First-principles data

Compound; Symmetry; Theory; ΔH_mix relative to AlP (F-43m) and AlSb (F-43m) [meV atom⁻¹]
Al4SbP3; P-43m; DFT-PBEsol; 59.38
Al2SbP; P-4m2; DFT-PBE; 74.44